Computed values

When the Pd2Ni3(10-11) surface (R-3m) (4.5 Å film) is calculated with DFT-r2SCAN, the surface energy γ is 1.98 J/m^2.
We ran r2SCAN+SOC on the MgY2Se3(1 0 0) surface (I4/mmm) (7.9 Å film) (remark: doubtful: it includes the strain energy of another functional's geometry) and found that its surface energy γ is 0.94 J/m^2.
When the (100) surface of SrPt2GaAl (I-4m2) (8.4 Å film) is calculated with DFT-HSE06, the work function φ is 3.54 eV.
When As_Sn in YZnSn (P6_3/mmc) (1 in 12) is calculated with DFT-r2SCAN, the electronic DOS in a window of about ±0.4 eV centered on the Fermi energy is 0.220 states/eV per atom.
When a neutral Au vacancy in Ni2AuInSb (P3m1) (45-atom cell) is calculated with OFR2, the electronic DOS in a window of about ±0.4 eV centered on the Fermi energy is 0.463 states/eV per atom.
When Te_Si^0 in Y4SiPTe2 (P2/m) (32-atom cell, from the pure elements) is calculated with DFT-HSE06 (remark: doubtful: it includes the strain energy of another functional's geometry), the energy of formation is -1.07 eV.
We ran optPBE-vdW on Al substituting for Hg in HgPo (P3121) (1 in 12) (remark: doubtful: it includes the strain energy of another functional's geometry) and found that its energy of substitution is -0.26 eV.
We ran rev-vdW-DF2 on the FeAs4(0 0 1) surface (C2/m) (4.6 Å film) and found that its work function φ is 4.82 eV.
We ran DFT-HSE06 on N_B in CaB12Sn (Fm-3m) (1 in 48) and found that its energy of substitution is 2.29 eV.
We ran HSE03 on Ti2Sn3S6Se4 (C2/m) and found that its calculated electronic band gap is 0.00 eV.
We ran DFT-r2SCAN on Al_Co (site 1 of 2) in Co3NiSi8 (P4/mmm) (1 in 12) and found that its electronic DOS in a window of about ±0.4 eV centered on the Fermi energy is 0.204 states/eV per atom.
When Mn2Fe4Co (C2) is calculated with DFT-PBEsol (remark: doubtful: it relaxed to a cell whose proportions differ from the given one's by over 8%), the electronic DOS in a window of about ±0.4 eV centered on the Fermi energy is 1.283 states/eV per atom, the DOS spin polarization near EF is -14.62 % and the largest on-site spin moment is 1.607 Bohr magnetons.
We ran DFT-PBEsol on Rb5CuSb2 (R-3m) (remark: doubtful) and found that its ε(0) is 14.6.
We ran DFT-r2SCAN on the ordered Ba0.5Sr0.5Al(1 1 0) surface (Cmcm) (8.8 Å film) and found that its work function φ is 2.72 eV.
When Ti3Mo2Si3C8 (P3m1) is calculated with mBEEF (remark: doubtful: it includes the strain energy of another functional's geometry), the E_form is 0.04 eV/atom.
We ran DFT (LDA) on the Mo2CrRuN4(11-20) surface (P3m1) (7.0 Å film) (remark: doubtful: it includes the strain energy of another functional's geometry) and found that its surface energy γ is 2.61 J/m^2.
We ran EAM (force field) on Pt3Ag2 (I4/mmm) and found that its bulk modulus K is 154 GPa.
When Cu2GeSTeSe (P1) is calculated with DFT-HSE06, the electronic DOS in a window of about ±0.4 eV centered on the Fermi energy is 0.157 states/eV per atom.
We ran DFT-HSE06 on a neutral Ga vacancy (4-fold site) in Ba5Ga5Si (P-6m2) (33-atom cell, from the pure elements) (remark: doubtful: it includes the strain energy of another functional's geometry) and found that its energy of formation is 1.56 eV.
We ran DFT-HSE06 on a neutral Te-on-S antisite in Mg4STe3 (Pmm2) (32-atom cell, from the pure elements) and found that its energy of formation is 0.90 eV.
We ran LDA (VWN) on PtNi3Ge2 (P4mm) and found that its electronic DOS in a window of about ±0.4 eV centered on the Fermi energy is 0.290 states/eV per atom.
When a neutral F vacancy (site 2 of 3) in Mn3ZnF8 (C222) (36-atom cell) is calculated with PBEsol+U (remark: not the ground state), the cell spin magnetic moment is 44 Bohr magnetons and the largest on-site spin moment is 4.721 Bohr magnetons.
We ran MS0 on MgSn4ZnO6 (Cm) (remark: doubtful: it includes the strain energy of another functional's geometry) and found that its E_form is -1.46 eV/atom.
When Co3ZnGa2 (P4/mmm) is calculated with DFT (LDA), the mean atomic volume is 11.1 Å3/atom.